{"compound": "amorphous InGaZnO_x (In/Ga/Zn molar ratio 1/3/2)", "system": "H atom (neighbours Ga at 1.80 Å (which has 4 O), In at 2.04 Å (5 O), In at 2.25 Å (4 O); nearest O at 2.38 and 2.40 Å) at an O vacancy holding one H (charge +1; as H on metal; the missing O was bonded to 2 In and 1 Ga; nearest metals Ga at 1.8 Å, In at 2.1 Å, In at 2.2 Å, Ga at 3.1 Å and Ga at 3.2 Å)", "method": "DFT-r2SCAN", "remark": "such values missed their lab check, which had only other elements; a learned potential made the glass", "quadrupole coupling C_Q of ²H [MHz]": -0.032, "field-gradient asymmetry η": 0.51}